Within SevenNet-0+D3(BJ) (machine-learned potential), Hg2Zn5STe6 [R3m] is found to have an E$_f$ of -0.33 eV per atom.

Within MACE-MPA-0 (machine-learned potential), Mg$_4$S$_2$SeTe [No. 156] is found to have an E$_f$ of -1.21 eV per atom.